Simulation summary

Crystal, Symmetry, Case, experimental value, Theory, Result
Rb₈In₂₇Sb₁₉, R3m, -, -, r²SCAN with spin-orbit coupling, r²SCAN spin-splitting energy ΔE at the VBM 0.000 meV; linear spin-splitting coefficient at the valence band maximum (r2SCAN) 0.03 eV Å; r2SCAN Rashba fraction of the VBM spin texture 0.00 %; r2SCAN spin splitting at the conduction band minimum 0.000 meV; r²SCAN linear spin-splitting constant α_CBM 0.01 eV Å
BaPtF4, I4/mcm, -, -, HSE06, calculated direct gap E_g^dir 4.24 eV; calculated SOC-corrected band gap 4.06 eV
Na₂WO₃(TeO₃), P2₁3, -, -, HSE06, total magnetic moment per atom 0.00 μB/atom
BaMoO₄, P2₁/c, -, "BaMoO4 (scheelite, I41/a): optical gap 4.5 eV (powder, ball-milled 5 h at 500 rpm, crystallite size 24 nm, UV-Vis absorption)", r²SCAN+U, calculated direct gap E_g^dir 4.81 eV
CoO2, Pnnm, (110) surface, -, r2SCAN, specific surface energy 1.21 J m⁻²
Ba₃ZnTa₂O₉, P3̄m1, -, -, r2SCAN, E_f -3.11 eV/atom
Mo₂SiSe₂S₄, P3̄m1, -, -, G0W0 from r²SCAN (with r²SCAN's spin-orbit coupling added), calculated G0W0+SOC direct band gap 1.77 eV; calculated offset of the smallest direct gap above the band gap in G0W0 with SOC 0.31 eV
La₂FeRhO₆, P2₁/c, (010) facet, -, r2SCAN, specific surface energy 1.38 J m⁻²
Ta₂O₃Cl₃, Pmmm, -, -, HSE06, calculated direct gap E_g^dir 1.82 eV; density ρ 4.32 g/cm³; formation energy ΔE_cp relative to the most competing phases 4 meV atom⁻¹
Mg₄Pt₇Ga₆, Im3̄m, -, -, r2SCAN, compression modulus 143 GPa
chalcopyrite CdGeP₂, I4̄2d, (116) facet, -, r2SCAN, specific surface energy 0.78 J m⁻²
TlYTe₄, P4/nbm, -, -, r²SCAN+rVV10, total magnetic moment per atom 0.00 μB/atom